ilmenite-type GeO3Zn (R-3, #148) / derived from r2SCAN and from AFQMC on cohesion (with the RPA's size correction) / AFQMC cohesive energy density 0.461 eV/Å³
orthorhombic BaN2Si (Cmce, #64) / derived from r2SCAN and from AFQMC on cohesion (with the RPA's size correction) / AFQMC cohesive energy density 0.357 eV/Å³
rhombohedral CaN2Zr (R-3m, #166) / derived from r2SCAN and from AFQMC on cohesion (with the RPA's size correction) / AFQMC cohesive energy density 0.4651 eV/Å³
LiYO2 (P4/nmm) / derived from r2SCAN and from AFQMC on cohesion (with the RPA's size correction) / AFQMC cohesive energy density 0.479 eV/Å³